Calculated properties

Task: estimate the EAM (force field) result for TiTaMo (space group Imma) (+3.6% shear strain between [100] and [001]).
Answer: strain energy 5.941 meV/atom and shear stress 2.986 GPa

Task: estimate the GFN1-xTB (tight binding) result for gallium monoarsenide (-1.5% equibiaxial strain in (001)).
Answer: strain energy 2.905 meV/atom and mean in-plane stress (negative in compression) -1.324 GPa

Q: What does DFT (PBE) give for rutile HfO2 (space group P42/mnm) (+1.2% biaxial strain in the (001) plane)?
A: The strain energy is 3.795 meV/atom and the mean in-plane stress (negative in compression) is 4.205 GPa.

Task: estimate the DFT (PBE) result for low cristobalite (silicon(IV) oxide) (under uniaxial strain of +2% in the [110] direction, other dimensions fixed) (remark: doubtful: the reference from which the result counts may be unsound).
Answer: strain energy 1.023 meV/atom and uniaxial stress (tension positive) 1.084 GPa

Task: estimate the PET-OMAD-S (machine-learned potential) result for molybdenum (under uniaxial strain of +2.4% in the [111] direction, other dimensions fixed).
Answer: strain energy 9.394 meV/atom and uniaxial stress (tension positive) 7.862 GPa

Q: What does SevenNet-0 (machine-learned potential) give for MnPtNi6 (space group Fm-3m) (+2.4% equibiaxial strain in (111))?
A: The strain energy is 12.05 meV/atom and the mean in-plane stress (negative in compression) is 6.619 GPa.

Task: estimate the DFT (LDA) result for alpha-germanium(II) selenide (-2% equibiaxial strain in (100)).
Answer: strain energy 6.364 meV/atom and mean in-plane stress (negative in compression) -2.222 GPa

Q: What does MACE-MPA-0 (machine-learned potential) give for MnRh2O4 (space group Fd-3m) (strained +2.25% in shear between [001] and [110])?
A: The strain energy is 0.938 meV/atom and the shear stress is 1.122 GPa.

Q: What does DFT (PBE) give for m-zirconium(IV) oxide (+1.5% equibiaxial strain in (001))?
A: The strain energy is 5.678 meV/atom and the mean in-plane stress (negative in compression) is 5.219 GPa.

Task: estimate the MACE-MPA-0 (machine-learned potential) result for Ru3Co3Ni (space group R3m) (under uniaxial strain of +3% in the [0001] direction, other dimensions fixed).
Answer: strain energy 12.84 meV/atom and uniaxial stress (tension positive) 10.54 GPa

Q: What does PET-OMat-S (machine-learned potential) give for ZrTa5C6 (space group P-3m1) (+1% uniaxial strain along [11-20])?
A: The strain energy is 1.458 meV/atom and the uniaxial stress (tension positive) is 4.063 GPa.

Task: estimate the DFT (PBEsol) result for rhombohedral BaTiO3 (space group R3m) (+3% uniaxial strain along [0001]).
Answer: strain energy 7.423 meV/atom and uniaxial stress (tension positive) 6.279 GPa

Task: estimate the PET-MAD-S 1.6 (machine-learned potential) result for zinc-blende SnC (space group F-43m) (+1.6% uniaxial strain along [110]).
Answer: strain energy 2.669 meV/atom and uniaxial stress (tension positive) 3.322 GPa

Q: What does MACE-MPA-0 (machine-learned potential) give for SnSi2O6 (space group C222) (under uniaxial strain of -2.4% in the [010] direction)?
A: The strain energy is 1.570 meV/atom and the uniaxial stress (tension positive) is -1.222 GPa.

Task: estimate the SevenNet-l3i5 (machine-learned potential) result for SrZn2Sb2 (space group P-3m1) (under uniaxial strain of +3% in the [11-20] direction).
Answer: strain energy 3.598 meV/atom and uniaxial stress (tension positive) 1.358 GPa

Q: What does DFT (r2SCAN) give for stannite copper cadmium germanium selenide (space group I-42m) (+0.75% equibiaxial strain in (110))?
A: The strain energy is 0.806 meV/atom and the mean in-plane stress (negative in compression) is 0.814 GPa.

Task: estimate the PET-OMat-S (machine-learned potential) result for ordered Al0.75Ga0.25P (space group P-43m) (-0.8% equibiaxial strain in (111)).
Answer: strain energy 1.511 meV/atom and mean in-plane stress (negative in compression) -1.477 GPa

Q: What does PET-OMat-S (machine-learned potential) give for VGeSi (space group Fdd2) (under uniaxial strain of +1.5% in the [100] direction, other dimensions fixed)?
A: The strain energy is 2.599 meV/atom and the uniaxial stress (tension positive) is 3.936 GPa.

Q: What does GFN1-xTB (tight binding) give for Ga5AlP6 (space group P3m1) (-0.5% biaxial strain in the (0001) plane)?
A: The strain energy is 0.558 meV/atom and the mean in-plane stress (negative in compression) is -0.803 GPa.

Q: What does DFT (PBEsol) give for Pd2Ag7Cu3Sn4 (space group Pm) (-3.6% uniaxial strain along [001]) (remark: doubtful)?
A: The strain energy is 5.503 meV/atom.

Q: What does MEAM (force field) give for aluminium nitride (+3.6% equibiaxial strain in (0001))?
A: The strain energy is 24.22 meV/atom and the mean in-plane stress (negative in compression) is 9.248 GPa.

Q: What does SevenNet-l3i5 (machine-learned potential) give for Co3Pt2Ni3 (space group P-4m2) (-1.6% biaxial strain in the (001) plane)?
A: The strain energy is 6.350 meV/atom and the mean in-plane stress (negative in compression) is -5.487 GPa.

Task: estimate the MACE-MPA-0 (machine-learned potential) result for Hf4CrN5 (space group I4/m) (-3% biaxial strain in the (001) plane, other dimensions held).
Answer: strain energy 40.41 meV/atom and mean in-plane stress (negative in compression) -21.78 GPa

Q: What does DFT (r2SCAN) give for kesterite-type copper zinc tin sulphide ((001) biaxial strain, ε_∥ = +3%, ε_⊥ = 0)?
A: The strain energy is 16.40 meV/atom and the mean in-plane stress (negative in compression) is 4.288 GPa.